| Compound | System | Method | Remark | Result |
|---|---|---|---|---|
| gallium(III) nitride | H interstitial (Hᵢ), charge 0, spin 1/2, about C3v symmetry, nucleus: Ga with 4 N at 1.94 to 1.96 Å, 3.8 Å from the atom with the most spin, mean of 3 alike | r2SCAN on HSE06 geometries | this charge is never the stable one | quadrupole coupling eQVzz/h of ⁶⁹Ga 2.76 MHz; net spin on the atom (in its Voronoi cell) 0.002 electrons |
| SiO₂/Si(001) (model 4) | Si dangling bond (backed by three O) (charge 0; spin moment 1 μB; 3.3 Å into the amorphous SiO2 from the interface; nearest its centre are Si at 0.0 Å, O at 1.6 Å and O at 1.6 Å) in a stack | PBEsol on HSE06 geometries | atoms' shifts narrowly missed their lab check; one small model of the interface | initial-state O 1s binding-energy shift caused by the defect (mean over 2 atoms 3.4 Å from the defect's centre) 0.01 eV; initial-state O 1s binding-energy shift caused by the defect (one atom 3.5 Å from the defect's centre) 0.01 eV; initial-state O 1s binding-energy shift caused by the defect (one atom 3.6 Å from the defect's centre) 0.01 eV; initial-state O 1s binding-energy shift caused by the defect (one atom 3.9 Å from the defect's centre) 0.01 eV; initial-state O 1s binding-energy shift caused by the defect (mean over 2 atoms 4.0 Å from the defect's centre) 0.00 eV; initial-state O 1s binding-energy shift caused by the defect (one atom 4.1 Å from the defect's centre) 0.02 eV |
| zirconium atom replacing aluminum at the Σ3 [11̄0](111) symmetric tilt grain boundary in NiAl of CsCl type | solute concentration at the boundary of 1 atom/0.57 nm² | DFT (PBEsol) | not checked against measurements | Rice-Wang change in the work of separation per solute atom (negative if embrittling) (solute at its most stable site on either fracture surface) -0.01 eV |
| α-cristobalite SiO2(101) with 4.9 Si-CH3 per nm² | surface Si atom (bonded to 3 O, and to O of the adsorbate; 2.3 Å below the adsorbate-free surface's top heavy atom) beside reacted CO2 (turned into C2H3O2 (with CH3 from the slab, on Si)), coverage 0.61 per nm² | r2SCAN+rVV10 | other products may be lower | shortest bond length Si-O 1.60 Å; longest bond length Si-O 1.61 Å; bond length Si-O (to the adsorbate) 1.67 Å |